Crystal & System & Theory & Remark & Harmonic wavenumber of the O–H stretching mode [cm⁻¹] & Interatomic distance of the O–H bond [Å] & Bader charge of H [e] \\
\hline
interstitial hydrogen in amorphous InGaZnO$_4$ quenched at 3 K/ps & charge +1, H bonded to an O whose In neighbours lie at 2.11, 2.27, 2.35 Å, next O at 1.44 Å from the H & r2SCAN meta-GGA & a learned potential made the glass; this method's wavenumbers just missed their lab check & 2304 & 1.040 & 0.63 \\